Computed values

formula; space group; system; theory; remark; result
ordered Mo0.5W0.5Ge2; F222, #22; -; PBEsol; -; N(E) within ~0.2 eV of E_F 0.440 states/eV per atom
Zr2HfN; Cmc21, #36; (010) in-plane biaxial strain of -1.5%; PBEsol; -; "N(E) within ~0.2 eV of E_F 0.664 states/eV per atom; total energy per atom referenced to zero strain 6.784 meV atom⁻¹; mean biaxial stress (tension positive) -4.126 GPa"
Al2Ta3Zr; Fmm2, #42; constrained to the ZrTa3Ga2 lattice; PBEsol; -; N(E) within ~0.2 eV of E_F 0.475 states/eV per atom
SnInAl2Cu2Sc2; Cmmm, #65; (100) in-plane biaxial strain of +0.75%; r2SCAN; -; "N(E) within ~0.2 eV of E_F 0.425 states/eV per atom; total energy per atom referenced to zero strain 0.994 meV atom⁻¹; mean biaxial stress (tension positive) 1.205 GPa"
CrTa2; I4/mmm, #139; +0.5% strain applied along the [110] axis; PBEsol; -; "N(E) within ~0.2 eV of E_F 1.136 states/eV per atom; average Fermi velocity 3.919 10⁵ m/s; total energy per atom referenced to zero strain 0.039 meV atom⁻¹; uniaxial normal stress (compression negative) 0.410 GPa"
CoHf6Se2; P-62m, #189; +1.6% strain applied along the [1-100] axis; r2SCAN; -; "N(E) within ~0.2 eV of E_F 0.484 states/eV per atom; total energy per atom referenced to zero strain 2.298 meV atom⁻¹; uniaxial normal stress (compression negative) 2.566 GPa"
Al5Ni4Ti; P4/mmm, #123; (001) in-plane biaxial strain of +2%; HSE06; -; N(E) within ~0.2 eV of E_F 0.287 states/eV per atom
Bi2Cr2Ra; I4/mmm, #139; under an applied pressure of 2 GPa; PBEsol; -; "N(E) within ~0.2 eV of E_F 0.600 states/eV per atom; largest local magnetic moment (spin contribution) 3.399 Bohr magnetons"
GaNiW6; Pm-3, #200; -; LAK; -; N(E) within ~0.2 eV of E_F 0.516 states/eV per atom
Ba2SbGeAs; P21/m; -; PBEsol; doubtful; N(E) within ~0.2 eV of E_F 0.141 states/eV per atom
Tl2NbBr2I4; I4/mmm; -; rSCAN; -; N(E) within ~0.2 eV of E_F 0.717 states/eV per atom
AlNi4Sc2Si3; P-4m2, #115; -; PBEsol; -; N(E) within ~0.2 eV of E_F 0.577 states/eV per atom
AuCu3Rh2La4; Cm, #8; (001) in-plane biaxial strain of -1%; PBEsol; -; "N(E) within ~0.2 eV of E_F 0.631 states/eV per atom; total energy per atom referenced to zero strain 1.270 meV atom⁻¹; mean biaxial stress (tension positive) -0.858 GPa"
AuLa; P63/mmc, #194; constrained to the LaPt lattice; r2SCAN; -; "N(E) within ~0.2 eV of E_F 1.206 states/eV per atom; average Fermi velocity 3.145 10⁵ m/s"
CrMo8; I4/mmm, #139; -; r2SCAN+rVV10; -; N(E) within ~0.2 eV of E_F 0.566 states/eV per atom
V2PtGe4; R-3m, #166; -; HSE06; -; "N(E) within ~0.2 eV of E_F 0.282 states/eV per atom; spin polarization around the Fermi energy 17.44 %; largest local magnetic moment (spin contribution) 2.238 Bohr magnetons"
Sn2Zn2Sr; P21/m, #11; -; r2SCAN; -; N(E) within ~0.2 eV of E_F 0.175 states/eV per atom
La2Mg2Sb2P; I4/mmm, #139; -; HSE06; -; "N(E) within ~0.2 eV of E_F 0.295 states/eV per atom; Voigt–Reuss–Hill shear modulus 37.64 GPa; Young's modulus (Voigt–Reuss–Hill average) 92.70 GPa; second-order elastic constant C11 123.1 GPa; second-order elastic constant C12 35.93 GPa; second-order elastic constant C13 20.95 GPa"
FeWV6; Amm2, #38; (001) in-plane biaxial strain of -0.5%; HISS; -; "N(E) within ~0.2 eV of E_F 0.628 states/eV per atom; total energy per atom referenced to zero strain 0.610 meV atom⁻¹; mean biaxial stress (tension positive) -1.604 GPa"
AlIrY; P-62m, #189; constrained to the UIrAl lattice; HSE06; -; N(E) within ~0.2 eV of E_F 0.609 states/eV per atom
Mo3Ta4; I4/mmm, #139; +2% strain applied along the [100] axis; revTPSS; -; "N(E) within ~0.2 eV of E_F 0.801 states/eV per atom; total energy per atom referenced to zero strain 4.353 meV atom⁻¹; uniaxial normal stress (compression negative) 4.798 GPa"
Bi2Ti2Sr2OF2; I4/mmm, #139; -; LDA; -; N(E) within ~0.2 eV of E_F 0.398 states/eV per atom
Zn6Sc2Ca; P6/mmm, #191; -; SG4; -; N(E) within ~0.2 eV of E_F 0.607 states/eV per atom
Si2C3; R3m, #160; under an applied pressure of 4 GPa; GFN1-xTB (tight binding); doubtful: it relaxed to a cell whose proportions differ from the given one's by over 8%; N(E) within ~0.2 eV of E_F 0.112 states/eV per atom